Calculated properties

Sr5Au2Zn in I4/mcm by r2SCAN => shear modulus 12.7 GPa, Young's modulus 32.9 GPa, Poisson ratio 0.30, density 5.40 g/cm³, hydrostatic bulk modulus 27.0 GPa, universal anisotropy index 0.14
ZrCuP in I4/mmm by r2SCAN => shear modulus 74.2 GPa, Young's modulus 191 GPa, Poisson ratio 0.29, density 6.81 g/cm³, hydrostatic bulk modulus 150 GPa, universal anisotropy index 0.64
ZrTiCS in P63mc by r2SCAN => shear modulus 125 GPa, Young's modulus 304 GPa, Poisson ratio 0.21, density 5.43 g/cm³, hydrostatic bulk modulus 177 GPa, universal anisotropy index 0.10
NbSe3 in P21/m by r²SCAN+rVV10 => shear modulus 27.1 GPa, Young's modulus 67.7 GPa, Poisson ratio 0.25, density 6.30 g/cm³, hydrostatic bulk modulus 40.8 GPa, universal anisotropy index 2.3 [lab value: Young's modulus = 250 GPa (298 K, along chain axis, vibrating reed); NbSe3 (monoclinic, Pm): density = 6.406 g/cm³]
Ba3In2O5Cl2 in I4/mmm by r2SCAN => shear modulus 36.0 GPa, Young's modulus 92.7 GPa, Poisson ratio 0.29, density 5.79 g/cm³, hydrostatic bulk modulus 68.4 GPa, universal anisotropy index 0.86
Zn3Ga2Al3 in Immm by r2SCAN => shear modulus 18.2 GPa, Young's modulus 50.9 GPa, Poisson ratio 0.40, density 5.47 g/cm³, hydrostatic bulk modulus 81.3 GPa, universal anisotropy index 1.4
Y6SnGe2S3 in C2/m by r2SCAN => shear modulus 42.1 GPa, Young's modulus 105 GPa, Poisson ratio 0.25, density 5.08 g/cm³, hydrostatic bulk modulus 71.0 GPa, universal anisotropy index 0.84
CoNiCu in P4/nmm by r2SCAN => shear modulus 85.8 GPa, Young's modulus 225 GPa, Poisson ratio 0.31, density 9.23 g/cm³, hydrostatic bulk modulus 200 GPa, universal anisotropy index 1.2